pseudomorphic Zr/Mg(0001); PBEsol (remark: the same calculation in r2SCAN+rVV10 missed its lab check on wetting); energy per atom to add monolayer 1 from the unstrained bulk metal (negative if it wets) 0.78 eV; energy per atom to add monolayer 2 from the unstrained bulk metal -0.15 eV; energy per atom to add monolayer 3 from the unstrained bulk metal 0.01 eV; change in surface energy from the first monolayer, against the bulk metal 1.43 J/m²; binding energy per atom of the first monolayer against free atoms (positive if bound) 6.01 eV; energy per atom to bury the first monolayer under the substrate's top layer -0.46 eV